Relaxed structures from a DFT study of B on Si's site at the Si core of the basal 90° Shockley partial in SiC (P63mc)

They can include metastable forms and reference structures, such as a clean host or a free molecule. Learned potentials proposed many of the starting structures, and made any amorphous part.

The defect in the dipole's cell (BC448Si447, charge -1), relaxed in r2SCAN:
896
Lattice="19.5304 -20.1947 -1.4829 17.7455 20.1947 1.5496 0 0 12.3107" pbc="T T T"
C 7.012 -2.981 -0.083
Si 5.334 -2.255 -0.097
C 19.1 -17.97 -0.005
Si 20.898 -17.346 -0.016
C 20.983 -15.451 0.002
C 15.681 -15.428 0.016
Si 17.456 -14.805 0.012
Si 22.775 -14.826 0.003
C 17.497 -12.909 0.024
C 22.815 -12.92 0.024
Si 15.733 -12.28 0.028
Si 21.041 -12.285 0.025
Si 26.389 -12.31 0.044
C 10.428 -10.425 0.03
C 15.735 -10.399 0.039
C 21.052 -10.389 0.038
C 26.399 -10.393 0.047
Si 13.961 -9.784 0.039
Si 19.272 -9.759 0.041
Si 24.619 -9.742 0.043
C 8.648 -7.957 0.005
Si 10.42 -7.362 0.038
C 31.809 -5.31 0.048
Si 6.935 -4.856 -0.032
Si 28.173 -4.561 0.044
C 33.725 -2.804 0.027
C 28.157 -2.593 0.032
Si 31.946 -2.143 0.031
C 13.941 -7.903 0.052
C 19.25 -7.862 0.053
C 24.615 -7.827 0.05
C 29.971 -7.82 0.054
Si 15.696 -7.26 0.057
Si 21.022 -7.227 0.053
Si 26.399 -7.169 0.052
C 10.412 -5.511 0.06
C 15.644 -5.376 0.075
C 20.967 -5.337 0.063
C 26.382 -5.253 0.056
Si 12.139 -4.821 0.079
Si 17.392 -4.727 0.073
Si 22.737 -4.687 0.06
C 12.084 -2.935 0.123
C 17.276 -2.834 0.087
C 22.613 -2.796 0.065
Si 15.482 -2.219 0.105
Si 20.789 -2.184 0.072
Si 26.208 -2.036 0.096
C 15.253 -0.333 0.13
C 20.559 -0.302 0.074
Si 18.763 0.323 0.087
Si 24.011 0.379 0.097
Si 10.32 -2.409 0.152
C 25.821 -0.159 0.235
Si 13.428 0.278 0.184
C 9.897 -0.575 0.449
C 8.309 -0.56 1.101
Si 7.891 -2.393 1.442
C 2.934 -0.318 1.43
Si 4.76 0.293 1.375
C 4.939 2.184 1.438
Si 6.778 2.769 1.441
Si 18.238 -17.334 1.535
C 23.657 -15.47 1.537
C 18.326 -15.442 1.547
Si 20.108 -14.812 1.544
Si 7.768 -7.355 1.538
C 7.78 -5.498 1.521
C 4.438 -2.877 1.454
Si 2.714 -2.214 1.463
C 34.871 -0.29 1.547
Si 36.676 0.333 1.536
C 6.82 4.678 1.495
Si 10.428 10.445 1.543
C 15.8 12.311 1.538
C 21.101 12.281 1.536
Si 17.584 12.932 1.534
Si 22.873 12.883 1.536
Si 12.239 12.982 1.538
C 17.645 14.825 1.518
C 22.909 14.761 1.515
Si 14.093 15.492 1.522
Si 19.435 15.451 1.51
C 19.555 17.349 1.483
Si 17.81 17.996 1.493
Si 14.826 -14.782 1.558
C 14.855 -12.897 1.565
C 20.151 -12.912 1.561
C 25.489 -12.943 1.576
Si 13.086 -12.283 1.566
Si 18.382 -12.283 1.564
Si 23.712 -12.292 1.567
C 13.086 -10.413 1.573
C 18.388 -10.394 1.577
C 23.725 -10.386 1.579
Si 11.312 -9.814 1.57
Si 16.613 -9.766 1.579
Si 21.942 -9.752 1.579
Si 27.291 -9.74 1.589
C 11.302 -7.95 1.577
C 16.588 -7.875 1.593
C 21.927 -7.849 1.59
C 27.295 -7.814 1.59
Si 13.053 -7.301 1.592
Si 18.352 -7.242 1.594
Si 23.706 -7.204 1.591
Si 29.077 -7.16 1.591
C 13.019 -5.426 1.614
C 18.294 -5.354 1.608
C 23.662 -5.308 1.598
C 29.086 -5.227 1.586
Si 9.543 -4.921 1.6
Si 14.752 -4.753 1.618
Si 20.054 -4.711 1.605
Si 25.443 -4.64 1.596
Si 30.911 -4.642 1.582
C 14.651 -2.86 1.644
C 19.931 -2.819 1.614
C 25.333 -2.75 1.601
C 30.969 -2.734 1.572
Si 18.125 -2.2 1.625
Si 23.471 -2.151 1.606
Si 34.662 -2.182 1.56
Si 29.148 -2.034 1.575
C 17.914 -0.315 1.634
C 23.163 -0.279 1.613
C 29.362 -0.148 1.553
Si 21.392 0.337 1.615
Si 31.297 0.405 1.558
B 26.163 0.59 1.614
C 10.509 2.085 1.644
C 15.936 2.202 1.631
C 21.24 2.231 1.604
C 26.402 2.199 1.592
C 31.556 2.279 1.563
Si 12.304 2.77 1.638
Si 17.7 2.837 1.614
Si 22.98 2.881 1.598
Si 28.137 2.912 1.574
Si 33.341 2.876 1.558
C 12.236 4.673 1.596
C 17.613 4.727 1.592
C 22.916 4.763 1.585
C 28.158 4.796 1.573
Si 8.627 5.29 1.559
Si 14.021 5.333 1.592
Si 19.38 5.364 1.586
Si 24.666 5.416 1.582
Si 29.93 5.415 1.572
C 8.636 7.222 1.553
C 13.991 7.241 1.572
C 19.339 7.258 1.571
C 24.643 7.29 1.573
C 29.945 7.296 1.577
Si 12.204 7.868 1.566
Si 17.559 7.88 1.569
Si 22.871 7.887 1.57
Si 28.177 7.907 1.576
C 12.205 9.781 1.551
C 17.55 9.771 1.554
C 22.858 9.762 1.558
Si 15.776 10.409 1.551
Si 21.09 10.393 1.553
Si 26.398 10.372 1.566
C 9.558 -3.089 1.663
Si 12.868 -2.261 1.671
Si 16.105 0.309 1.659
C 12.577 -0.378 1.752
Si 10.706 0.185 1.886
Si 7.492 0.207 2.75
C 5.621 -0.36 2.884
Si 6.935 -4.855 3.046
C 7.012 -2.981 2.994
Si 5.334 -2.255 2.98
C 25.842 -0.155 3.004
Si 2.073 0.321 2.978
C 7.685 2.105 2.969
C 2.241 2.213 2.998
Si 4.055 2.827 2.986
Si 5.93 5.335 3.036
Si 22.071 15.42 3.045
C 16.892 17.365 3.036
C 19.104 -17.969 3.069
Si 20.9 -17.345 3.06
C 20.984 -15.45 3.079
C 15.692 -15.423 3.093
Si 17.462 -14.801 3.09
Si 22.776 -14.825 3.08
C 17.5 -12.907 3.102
C 22.815 -12.919 3.102
Si 15.735 -12.277 3.105
Si 21.041 -12.284 3.102
Si 26.389 -12.31 3.121
C 10.428 -10.422 3.106
C 15.736 -10.397 3.115
C 21.052 -10.389 3.116
C 26.399 -10.392 3.125
Si 13.962 -9.783 3.115
Si 19.272 -9.758 3.118
Si 24.619 -9.742 3.121
C 8.648 -7.956 3.083
C 13.941 -7.903 3.128
C 19.25 -7.862 3.131
C 24.615 -7.826 3.128
C 29.971 -7.82 3.13
Si 10.42 -7.361 3.115
Si 15.696 -7.26 3.134
Si 21.022 -7.227 3.131
Si 26.399 -7.169 3.13
C 10.412 -5.511 3.137
C 20.967 -5.337 3.141
C 26.382 -5.252 3.131
C 31.809 -5.311 3.117
Si 22.737 -4.687 3.139
Si 28.175 -4.56 3.129
C 22.613 -2.796 3.147
C 33.728 -2.805 3.101
C 28.16 -2.594 3.127
Si 31.951 -2.142 3.104
Si 26.211 -2.03 3.103
C 32.197 -0.255 3.072
Si 34.011 0.35 3.077
Si 24.023 0.378 3.126
C 34.198 2.24 3.091
C 23.855 2.265 3.134
C 28.997 2.384 3.134
Si 9.544 2.693 3.136
Si 20.355 2.851 3.144
Si 25.581 2.928 3.127
Si 30.752 2.935 3.115
C 9.528 4.628 3.115
C 14.935 4.711 3.136
C 20.274 4.738 3.127
C 25.549 4.802 3.11
C 30.806 4.81 3.113
Si 11.32 5.299 3.127
Si 16.71 5.353 3.129
Si 22.031 5.379 3.123
Si 27.302 5.439 3.111
C 11.31 7.222 3.106
C 16.671 7.252 3.111
C 21.995 7.266 3.111
C 27.296 7.308 3.111
Si 9.53 7.87 3.092
Si 14.885 7.874 3.108
Si 20.221 7.881 3.108
Si 25.522 7.899 3.11
C 9.536 9.792 3.082
C 14.881 9.773 3.092
C 20.208 9.766 3.094
C 25.512 9.764 3.105
Si 13.104 10.42 3.088
Si 18.439 10.403 3.09
Si 23.74 10.379 3.096
C 13.126 12.331 3.076
C 18.458 12.299 3.074
C 23.74 12.255 3.079
Si 14.918 12.948 3.073
Si 20.235 12.917 3.071
C 14.974 14.845 3.061
C 20.29 14.806 3.052
Si 16.776 15.467 3.054
C 15.644 -5.375 3.153
Si 12.139 -4.821 3.157
Si 17.392 -4.727 3.151
C 12.084 -2.935 3.201
C 17.276 -2.834 3.166
Si 10.32 -2.409 3.23
Si 15.482 -2.219 3.184
Si 20.79 -2.184 3.153
C 15.254 -0.333 3.21
C 20.56 -0.302 3.161
Si 18.763 0.323 3.171
C 13.244 2.171 3.188
C 18.601 2.216 3.155
Si 15.019 2.818 3.167
Si 13.428 0.278 3.263
Si 28.779 0.54 3.281
C 9.897 -0.575 3.526
C 8.309 -0.559 4.179
C 4.438 -2.877 4.531
Si 7.89 -2.393 4.519
Si 2.714 -2.214 4.54
C 2.932 -0.318 4.506
Si 4.759 0.293 4.452
C 4.938 2.184 4.516
Si 6.777 2.769 4.519
Si 18.25 -17.331 4.615
C 23.658 -15.47 4.615
C 18.332 -15.438 4.625
Si 14.837 -14.774 4.635
Si 20.111 -14.81 4.622
C 14.861 -12.89 4.644
C 20.153 -12.911 4.639
Si 13.093 -12.274 4.645
Si 18.383 -12.281 4.642
Si 23.713 -12.291 4.645
Si 11.312 -9.812 4.648
Si 7.767 -7.355 4.616
C 7.78 -5.497 4.599
Si 34.668 -2.184 4.634
C 34.88 -0.29 4.612
Si 36.682 0.333 4.607
Si 26.68 0.544 4.593
C 31.596 2.276 4.644
Si 33.361 2.882 4.637
C 6.82 4.678 4.573
Si 8.627 5.29 4.636
C 8.636 7.222 4.63
C 13.991 7.241 4.65
C 19.339 7.258 4.649
C 24.646 7.288 4.648
Si 12.203 7.868 4.643
Si 17.559 7.88 4.647
Si 22.873 7.886 4.647
C 12.205 9.781 4.628
C 17.55 9.771 4.632
C 22.858 9.761 4.636
Si 10.428 10.445 4.62
Si 15.776 10.409 4.628
Si 21.091 10.393 4.63
Si 26.397 10.373 4.643
C 15.8 12.311 4.613
C 21.101 12.281 4.613
Si 17.584 12.932 4.61
Si 22.872 12.884 4.613
Si 12.24 12.982 4.611
C 17.645 14.825 4.594
C 22.909 14.761 4.592
Si 14.094 15.491 4.598
Si 19.435 15.451 4.586
C 19.555 17.349 4.559
Si 17.81 17.996 4.568
C 18.009 19.892 4.55
C 25.489 -12.942 4.654
C 13.088 -10.406 4.653
C 18.389 -10.392 4.655
C 23.726 -10.386 4.657
Si 16.613 -9.765 4.657
Si 21.943 -9.75 4.657
Si 27.291 -9.739 4.667
C 11.301 -7.948 4.655
C 16.588 -7.875 4.671
C 21.929 -7.846 4.668
C 27.296 -7.812 4.668
Si 13.053 -7.301 4.669
Si 18.352 -7.241 4.672
Si 23.709 -7.199 4.668
Si 29.079 -7.161 4.669
C 13.019 -5.426 4.692
C 18.295 -5.354 4.686
C 23.669 -5.301 4.675
C 29.094 -5.23 4.665
Si 9.543 -4.921 4.678
Si 14.752 -4.753 4.696
Si 20.055 -4.711 4.684
Si 30.927 -4.656 4.66
Si 25.451 -4.622 4.666
C 9.558 -3.089 4.74
C 14.651 -2.86 4.723
C 19.933 -2.819 4.694
C 31.009 -2.763 4.652
C 25.357 -2.719 4.659
Si 12.868 -2.261 4.749
Si 18.126 -2.201 4.704
Si 23.495 -2.146 4.679
Si 29.22 -2.039 4.666
C 17.917 -0.316 4.715
C 23.224 -0.274 4.677
C 29.703 -0.204 4.69
Si 16.106 0.309 4.739
Si 21.424 0.34 4.687
Si 31.441 0.382 4.657
C 10.509 2.085 4.722
C 15.937 2.202 4.71
C 21.247 2.23 4.682
C 26.436 2.397 4.671
Si 12.303 2.77 4.716
Si 17.701 2.837 4.693
Si 22.99 2.873 4.677
Si 28.168 3.024 4.67
C 12.236 4.673 4.674
C 17.614 4.727 4.671
C 22.921 4.758 4.662
C 28.181 4.873 4.657
Si 14.021 5.333 4.67
Si 19.38 5.364 4.664
Si 24.671 5.41 4.656
Si 29.948 5.448 4.654
C 29.955 7.319 4.657
Si 28.179 7.911 4.652
C 12.577 -0.378 4.83
Si 10.705 0.185 4.964
Si 7.491 0.207 5.828
C 5.619 -0.36 5.962
C 7.685 2.105 6.047
Si 20.903 -17.344 6.14
Si 6.935 -4.855 6.124
C 7.012 -2.981 6.072
Si 5.333 -2.255 6.058
Si 2.072 0.321 6.055
C 2.242 2.214 6.076
Si 4.055 2.827 6.064
Si 5.93 5.335 6.113
Si 14.919 12.947 6.15
Si 20.235 12.917 6.149
C 14.976 14.842 6.136
C 20.29 14.806 6.129
Si 22.071 15.42 6.123
Si 16.778 15.466 6.13
C 16.897 17.364 6.111
C 19.11 -17.968 6.151
C 15.697 -15.42 6.171
C 20.986 -15.449 6.158
Si 17.466 -14.799 6.168
Si 22.777 -14.824 6.158
C 17.502 -12.905 6.18
C 22.816 -12.919 6.18
Si 15.738 -12.275 6.184
Si 21.042 -12.283 6.18
Si 26.389 -12.309 6.199
C 10.429 -10.418 6.185
C 15.737 -10.395 6.195
C 21.053 -10.388 6.193
C 26.399 -10.391 6.203
Si 13.962 -9.78 6.195
Si 19.272 -9.758 6.196
Si 24.62 -9.74 6.198
C 8.647 -7.955 6.161
C 13.941 -7.901 6.207
C 19.251 -7.861 6.209
C 24.617 -7.823 6.206
C 29.973 -7.821 6.208
Si 10.42 -7.361 6.194
Si 15.696 -7.259 6.213
Si 21.024 -7.225 6.209
Si 26.4 -7.162 6.206
C 10.412 -5.511 6.215
C 15.644 -5.375 6.231
C 20.971 -5.335 6.219
C 31.817 -5.319 6.198
C 26.385 -5.24 6.208
Si 12.139 -4.821 6.235
Si 17.393 -4.727 6.229
Si 22.742 -4.683 6.216
Si 28.185 -4.558 6.204
C 17.277 -2.835 6.244
C 22.627 -2.791 6.222
C 33.749 -2.816 6.18
C 28.183 -2.59 6.199
Si 20.801 -2.184 6.229
Si 31.983 -2.146 6.184
Si 26.228 -2.048 6.205
C 20.586 -0.302 6.234
C 32.298 -0.266 6.171
C 25.851 -0.216 6.195
Si 18.777 0.323 6.246
Si 34.064 0.348 6.167
Si 24.071 0.362 6.217
Si 28.845 0.538 6.215
C 18.606 2.215 6.232
C 34.218 2.241 6.171
C 23.869 2.256 6.212
C 29.03 2.412 6.19
Si 9.544 2.693 6.214
Si 15.019 2.818 6.245
Si 20.36 2.849 6.221
Si 25.582 2.949 6.21
Si 30.776 2.945 6.184
C 9.527 4.628 6.193
C 14.935 4.711 6.213
C 20.276 4.737 6.204
C 25.549 4.822 6.199
C 30.822 4.824 6.188
Si 11.32 5.299 6.204
Si 16.71 5.354 6.206
Si 22.035 5.377 6.2
Si 27.301 5.464 6.193
C 11.31 7.222 6.184
C 16.671 7.252 6.188
C 21.997 7.265 6.188
C 27.294 7.326 6.193
Si 9.53 7.87 6.17
Si 14.885 7.874 6.186
Si 20.222 7.881 6.185
Si 25.52 7.904 6.188
C 9.536 9.793 6.159
C 14.882 9.774 6.17
C 20.208 9.766 6.172
C 25.51 9.768 6.182
Si 13.104 10.42 6.164
Si 18.439 10.403 6.168
Si 23.739 10.381 6.173
C 13.126 12.331 6.152
C 18.458 12.299 6.152
C 23.739 12.256 6.157
C 12.083 -2.935 6.279
Si 10.32 -2.409 6.307
Si 15.482 -2.219 6.262
C 15.254 -0.334 6.288
Si 13.428 0.278 6.34
C 13.244 2.171 6.266
C 9.896 -0.575 6.604
C 8.309 -0.559 7.257
Si 4.757 0.293 7.531
C 4.438 -2.876 7.609
Si 7.89 -2.393 7.597
Si 2.713 -2.214 7.619
C 2.93 -0.318 7.586
C 4.938 2.184 7.594
Si 6.777 2.769 7.596
C 19.556 17.349 7.637
Si 17.812 17.996 7.646
C 18.009 19.892 7.628
Si 18.248 -17.331 7.694
C 23.658 -15.47 7.693
C 18.332 -15.439 7.704
Si 14.835 -14.776 7.711
Si 20.111 -14.81 7.701
C 14.859 -12.892 7.72
C 20.152 -12.911 7.717
C 25.489 -12.942 7.731
Si 13.092 -12.274 7.723
Si 18.383 -12.281 7.721
Si 23.713 -12.29 7.723
C 13.088 -10.407 7.732
C 18.389 -10.392 7.733
C 23.726 -10.385 7.734
Si 11.312 -9.812 7.728
Si 16.613 -9.765 7.736
Si 21.943 -9.75 7.735
Si 27.291 -9.738 7.744
C 11.301 -7.948 7.734
C 16.588 -7.874 7.749
C 21.93 -7.846 7.745
C 27.296 -7.809 7.745
Si 7.767 -7.355 7.694
Si 13.053 -7.301 7.748
Si 23.709 -7.199 7.746
Si 29.081 -7.161 7.746
C 7.78 -5.497 7.677
C 29.097 -5.231 7.741
Si 30.931 -4.656 7.737
C 31.019 -2.763 7.726
Si 34.678 -2.185 7.716
Si 29.234 -2.03 7.722
C 34.905 -0.292 7.707
C 29.74 -0.198 7.685
Si 36.694 0.333 7.694
Si 31.471 0.383 7.703
C 31.608 2.279 7.717
C 26.446 2.385 7.745
Si 33.371 2.885 7.713
Si 28.175 3.025 7.721
C 6.82 4.678 7.65
C 17.615 4.726 7.747
C 22.923 4.757 7.74
C 28.184 4.877 7.727
Si 8.626 5.29 7.714
Si 14.02 5.333 7.747
Si 19.382 5.364 7.741
Si 24.669 5.421 7.735
Si 29.952 5.452 7.725
C 8.636 7.222 7.708
C 13.991 7.241 7.727
C 19.34 7.257 7.726
C 24.644 7.296 7.729
C 29.956 7.323 7.732
Si 12.204 7.868 7.721
Si 17.56 7.879 7.724
Si 22.871 7.889 7.725
Si 28.18 7.917 7.732
C 12.206 9.78 7.705
C 17.551 9.771 7.71
C 22.857 9.763 7.714
Si 10.429 10.444 7.698
Si 15.776 10.408 7.706
Si 21.09 10.394 7.708
Si 26.397 10.374 7.721
C 15.8 12.31 7.691
C 21.1 12.282 7.691
Si 17.584 12.932 7.688
Si 22.872 12.884 7.691
Si 12.242 12.978 7.691
C 17.645 14.824 7.672
C 22.909 14.762 7.67
Si 14.102 15.485 7.676
Si 19.435 15.451 7.664
Si 18.353 -7.241 7.75
C 13.019 -5.426 7.77
C 18.296 -5.354 7.763
C 23.669 -5.301 7.753
Si 9.542 -4.921 7.756
Si 14.752 -4.753 7.774
Si 20.057 -4.71 7.76
Si 25.451 -4.625 7.752
C 9.557 -3.089 7.818
C 14.651 -2.86 7.8
C 19.937 -2.818 7.769
C 25.362 -2.729 7.757
Si 12.867 -2.261 7.826
Si 18.129 -2.201 7.78
Si 23.504 -2.144 7.761
C 17.923 -0.316 7.789
C 23.24 -0.271 7.77
Si 16.109 0.309 7.814
Si 21.438 0.34 7.771
Si 26.732 0.526 7.779
C 10.509 2.085 7.8
C 15.938 2.202 7.786
C 21.252 2.23 7.76
Si 12.303 2.77 7.793
Si 17.702 2.837 7.769
Si 22.996 2.869 7.751
C 12.236 4.673 7.752
C 12.576 -0.378 7.907
Si 10.705 0.185 8.042
Si 7.491 0.207 8.905
C 5.619 -0.36 9.04
C 7.012 -2.981 9.15
Si 5.333 -2.255 9.136
Si 2.073 0.321 9.138
Si 28.855 0.539 9.129
C 7.685 2.106 9.125
Si 4.055 2.827 9.143
C 19.103 -17.969 9.232
Si 20.9 -17.345 9.219
C 20.984 -15.45 9.236
C 15.689 -15.424 9.248
Si 17.461 -14.802 9.246
Si 22.776 -14.825 9.237
C 8.648 -7.956 9.239
Si 6.935 -4.855 9.201
C 32.285 -0.265 9.248
Si 34.057 0.348 9.248
C 2.242 2.214 9.156
Si 5.93 5.335 9.191
Si 9.53 7.871 9.247
C 9.536 9.793 9.237
C 14.882 9.773 9.248
C 20.208 9.766 9.249
Si 13.105 10.419 9.243
Si 18.439 10.403 9.246
C 13.127 12.329 9.232
C 18.457 12.299 9.23
C 23.739 12.256 9.235
Si 14.92 12.945 9.229
Si 20.234 12.917 9.227
C 14.979 14.839 9.217
C 20.289 14.807 9.207
Si 22.07 15.42 9.201
Si 16.78 15.465 9.21
C 16.903 17.361 9.192
C 17.499 -12.907 9.258
C 22.815 -12.919 9.257
Si 15.735 -12.278 9.262
Si 21.041 -12.284 9.258
Si 26.389 -12.309 9.277
C 10.428 -10.423 9.264
C 15.736 -10.397 9.273
C 21.053 -10.388 9.271
C 26.399 -10.391 9.28
Si 13.961 -9.784 9.274
Si 19.272 -9.758 9.274
Si 24.62 -9.74 9.276
C 13.941 -7.903 9.286
C 19.251 -7.861 9.287
C 24.617 -7.824 9.284
C 29.973 -7.821 9.287
Si 10.42 -7.361 9.272
Si 15.696 -7.26 9.291
Si 21.024 -7.226 9.286
Si 26.4 -7.163 9.286
C 10.412 -5.511 9.293
C 15.644 -5.376 9.308
C 20.97 -5.335 9.296
C 31.816 -5.318 9.278
C 26.385 -5.242 9.291
Si 12.139 -4.821 9.312
Si 17.393 -4.727 9.306
Si 22.742 -4.683 9.294
Si 28.185 -4.56 9.277
C 17.277 -2.835 9.319
C 22.626 -2.792 9.299
C 33.747 -2.815 9.259
C 28.181 -2.593 9.265
Si 15.482 -2.219 9.338
Si 20.799 -2.184 9.306
Si 26.231 -2.05 9.305
Si 31.98 -2.146 9.26
C 20.582 -0.302 9.31
Si 18.775 0.323 9.322
Si 24.073 0.366 9.319
C 13.244 2.171 9.343
C 18.605 2.216 9.309
C 34.216 2.241 9.251
C 23.87 2.258 9.293
C 29.021 2.405 9.251
Si 9.544 2.693 9.291
Si 15.019 2.818 9.322
Si 20.36 2.85 9.296
Si 30.773 2.942 9.252
Si 25.58 2.952 9.278
C 9.527 4.628 9.27
C 14.935 4.711 9.291
C 20.276 4.737 9.281
C 25.549 4.823 9.274
C 30.819 4.82 9.261
Si 11.32 5.299 9.282
Si 16.71 5.353 9.283
Si 22.035 5.377 9.276
Si 27.302 5.462 9.265
C 11.31 7.223 9.262
C 16.671 7.252 9.266
C 21.997 7.265 9.265
C 27.295 7.325 9.269
Si 14.885 7.874 9.263
Si 20.222 7.881 9.263
Si 25.52 7.904 9.268
C 25.51 9.768 9.261
Si 23.739 10.381 9.251
C 12.083 -2.935 9.356
Si 10.32 -2.409 9.385
C 15.254 -0.334 9.363
C 25.864 -0.209 9.362
Si 13.428 0.278 9.417
C 9.897 -0.575 9.682
C 8.309 -0.559 10.334
Si 4.759 0.293 10.609
C 4.438 -2.877 10.687
Si 7.89 -2.393 10.675
Si 2.714 -2.214 10.697
C 2.933 -0.318 10.665
C 29.66 -0.2 10.702
C 4.939 2.184 10.672
Si 6.777 2.769 10.674
C 6.82 4.678 10.728
C 22.909 14.761 10.748
Si 19.435 15.451 10.743
C 19.556 17.349 10.717
Si 17.811 17.996 10.727
C 18.009 19.892 10.717
Si 18.236 -17.335 10.773
C 23.657 -15.47 10.771
C 18.326 -15.442 10.782
Si 14.825 -14.783 10.789
Si 20.107 -14.812 10.779
C 14.854 -12.898 10.799
C 20.151 -12.912 10.794
C 25.489 -12.943 10.809
Si 13.086 -12.284 10.802
Si 18.381 -12.283 10.798
Si 23.712 -12.291 10.8
C 13.086 -10.413 10.811
C 18.388 -10.394 10.811
C 23.726 -10.386 10.812
Si 11.312 -9.814 10.805
Si 16.613 -9.766 10.814
Si 21.943 -9.75 10.812
Si 27.291 -9.74 10.821
C 11.302 -7.95 10.811
C 16.588 -7.875 10.827
C 21.929 -7.846 10.823
C 27.296 -7.813 10.823
Si 7.767 -7.355 10.771
Si 13.053 -7.301 10.825
Si 18.352 -7.241 10.828
Si 23.709 -7.2 10.824
Si 29.079 -7.161 10.824
C 7.78 -5.498 10.755
C 13.019 -5.426 10.847
C 18.295 -5.354 10.841
C 23.668 -5.301 10.831
C 29.092 -5.23 10.819
Si 9.542 -4.921 10.833
Si 20.055 -4.711 10.837
Si 30.925 -4.655 10.814
Si 25.45 -4.624 10.836
C 19.932 -2.819 10.844
C 31.003 -2.761 10.801
Si 34.666 -2.183 10.797
Si 23.491 -2.148 10.841
Si 29.211 -2.043 10.786
C 34.875 -0.289 10.798
Si 36.679 0.333 10.779
Si 31.419 0.383 10.758
C 21.246 2.23 10.837
C 31.589 2.274 10.79
C 26.429 2.397 10.823
Si 17.701 2.837 10.846
Si 22.988 2.874 10.827
Si 33.357 2.881 10.789
Si 28.166 3.018 10.785
C 12.236 4.673 10.829
C 17.614 4.727 10.825
C 22.921 4.759 10.817
C 28.18 4.868 10.799
Si 8.627 5.29 10.792
Si 14.021 5.333 10.825
Si 19.38 5.364 10.818
Si 24.671 5.411 10.816
Si 29.947 5.446 10.799
C 8.636 7.222 10.786
C 13.991 7.241 10.805
C 19.339 7.258 10.804
C 24.646 7.288 10.809
C 29.955 7.317 10.809
Si 12.204 7.868 10.799
Si 17.559 7.879 10.802
Si 22.873 7.886 10.803
Si 28.179 7.91 10.811
C 12.206 9.78 10.784
C 17.55 9.771 10.788
C 22.858 9.761 10.791
Si 10.429 10.445 10.776
Si 15.776 10.409 10.785
Si 21.091 10.393 10.786
Si 26.397 10.373 10.799
C 15.8 12.31 10.771
C 21.1 12.281 10.769
Si 17.584 12.932 10.767
Si 22.872 12.884 10.769
Si 12.242 12.978 10.769
C 17.645 14.824 10.752
Si 14.101 15.486 10.754
Si 14.752 -4.753 10.851
C 9.558 -3.089 10.896
C 14.651 -2.86 10.877
C 25.356 -2.72 10.851
Si 12.868 -2.261 10.903
Si 18.126 -2.2 10.856
C 17.916 -0.316 10.863
C 23.22 -0.274 10.854
Si 16.106 0.309 10.89
Si 21.42 0.34 10.851
C 10.509 2.085 10.877
C 15.936 2.202 10.863
Si 12.303 2.77 10.871
C 12.577 -0.378 10.984
Si 26.63 0.55 10.986
Si 10.706 0.185 11.119
Si 7.492 0.207 11.983
C 5.621 -0.36 12.118
Si 28.768 0.539 12.144
Si 2.073 0.321 12.214
C 7.685 2.105 12.202
C 2.241 2.213 12.234
Si 4.055 2.827 12.22
C 32.181 -0.254 12.343
Si 34.004 0.35 12.334
C 34.195 2.239 12.331
C 28.993 2.379 12.316
Si 30.75 2.933 12.326
C 9.528 4.628 12.348
C 30.805 4.808 12.337
Si 5.93 5.335 12.269
Si 27.301 5.437 12.349
C 11.31 7.222 12.339
C 16.671 7.252 12.344
C 21.995 7.266 12.343
C 27.296 7.307 12.35
Si 9.53 7.87 12.325
Si 14.885 7.874 12.341
Si 20.221 7.881 12.34
Si 25.522 7.899 12.346
C 9.536 9.793 12.315
C 14.882 9.774 12.326
C 20.208 9.766 12.327
C 25.512 9.764 12.338
Si 13.104 10.42 12.322
Si 18.439 10.403 12.324
Si 23.74 10.379 12.329
C 13.126 12.332 12.311
C 18.458 12.299 12.308
C 23.74 12.255 12.312
Si 14.919 12.947 12.308
Si 20.235 12.917 12.305
C 14.976 14.843 12.297
C 20.29 14.806 12.285
Si 22.071 15.42 12.279
Si 16.777 15.467 12.288
C 16.895 17.364 12.272
C 13.244 2.171 12.421
C 18.601 2.216 12.386
C 23.852 2.265 12.372
Si 9.544 2.693 12.369
Si 15.019 2.818 12.4
Si 20.355 2.851 12.374
Si 25.577 2.932 12.37
C 14.935 4.711 12.368
C 20.274 4.738 12.359
C 25.548 4.804 12.364
Si 11.32 5.299 12.36
Si 16.71 5.353 12.361
Si 22.031 5.379 12.354
C 18.009 19.892 13.791
